Compound & Space group & Theory & Unit-cell parameter a [Å] & Lattice parameter c [Å] & Calculated density [g/cm³] & Mean NN distance [Å] & Mean separation ⟨d⟩ between aluminum and its 4 closest neighbors [Å] \\
\hline
tetragonal LaAlO & P4/nmm, tetragonal & r2SCAN & 3.996 & 8.484 & 4.458 & 2.552 & 2.953 \\